DFT results

monoclinic TeSe (space group P2) by optB86b-vdW → density 5.82 g/cm³, energy above competing phases 36 meV/atom, states at Fermi level 0.01 per eV per atom